* NH3 adsorbed on Ru(10-15) precovered with 1.2 chd per nm², 1.69 nm² cell, chd: 1,3-cyclohexadiene: rev-vdW-DF2 (remark: this method missed its lab check on clean surfaces) adsorption energy (negative if bound) -1.08 eV
* CO adsorbed on bare β-Si3N4(10-10), coverage 0.76 per nm², intact: ωB97M-V//r2SCAN+rVV10 (remark: not checked against measurements; a bond of the surface opens) adsorption energy (negative if bound) -1.40 eV